bare w-ZnO(101̄0), surface Zn atom (bonded to 3 O, and to O of the adsorbate; 0.1 Å above the adsorbate-free surface's top heavy atom) beside the adsorbed product of the step MeOH → OMe* + H* (MeOH dissociates at a bond to H), 0.75 nm⁻² coverage | HSE06 ΔSCF on r2SCAN+rVV10 geometries (remark: the product may have lower forms) | Zn 2p3/2 CLS relative to the substrate component: 0.10 eV